- diamond cubic silicon (Fd-3m, No. 227), point defect Au_Si, charge +1, spin 1, about Cs symmetry: PBEsol on HSE06 geometries (remark: the ground state is unsure) net spin on all the Au atoms 0.28 electrons, net spin on all the Si atoms 1.72 electrons